Calculated properties

When Hg3PbSe4 (space group P-43m) is calculated with GAM, the birefringence n$_∥$ − n$_⊥$ relative to the optic axis is 0.000. We ran MACE-MPA-0 (machine-learned potential) on Pb4Se3Te (space group Imm2) (remark: doubtful: it relaxed to a cell whose proportions differ from the given one's by over 8%) and found that its lowest zone-center optical phonon frequency (negative if imaginary) is 17.43 cm⁻¹. When SrZn$_2$F$_6$ (space group C2/m) ((001)-plane biaxial strain: +2.4%) is calculated with LDA, the calculated lowest direct band-gap energy E$_{dir}$ is 4.490 eV. When BaSrZnAg (space group F$\bar{4}$3m) is calculated with HISS, the elastic stiffness constant C$_{44}$ is 14.15 GPa, the Hill-averaged Poisson ratio is 0.255, the aggregate compressional wave velocity V$_P$ is 2.856 km/s, the polycrystalline transverse sound velocity is 1.639 km/s and the elastic-constant Debye temperature T$_D$ is 168.3 K. We ran r²SCAN on Al6As5Sb (space group C222) (at 1 GPa) and found that its unit cell dimension a is 5.738 Å, its length of lattice vector b is 17.19 Å, its cell length c is 5.737 Å, its density is 3.864 g/cc, its average nearest-neighbor distance is 2.468 Å and its minimum distance from As to its nearest neighbors is 2.452 Å. When Sc$_4$AsN$_3$ (space group Pm$\bar{3}$m) is calculated with PBEsol (remark: doubtful: the cell and its end members may not have kept one structure), the energy relative to the composition-weighted average of ScN and ScAs in their Fm$\bar{3}$m forms is 488.8 meV/atom. We ran HSE06 on Sc$_2$SbTe (space group P4/mmm) and found that its calculated bandgap energy is 0.00 eV. When Ba$_2$Zn$_4$AlGaGe$_2$ (space group Amm2) (in the unit cell of Ba$_2$Zn$_4$AlGaSn$_2$) is calculated with r2SCAN+rVV10, the average DOS within approximately ±0.2 eV of the Fermi level is 0.355 states/eV per atom.